First-principles data

first transition state in the aqueous oxidation of the Si-H bond of Si(SiH3)3-H (a cluster model of silicon) by H2O2, 3 further explicit waters, etchant at 1 mol/L, multistep oxidation; at this point: Si-O forms and 2 H transfers | B3LYP-D4/C-PCM | distance between the central Si and the leaving H 1.496 Å | imaginary frequency magnitude 38 1/cm | silicon–oxygen separation along the forming bond 2.115 Å | angle between the forming bond and the leaving-group bond 82 °